Simulation summary

Experimentally, BeO (P63mc) has a band gap of 10.6 eV. an optimally tuned hybrid predicts that wurtzite BeO (P63mc) has a calculated band gap of 11.44 eV.

r²SCAN gives the (100) PrPt2Zn4 surface (P4_2/mnm, #136) a surface energy γ of 1.21 J/m².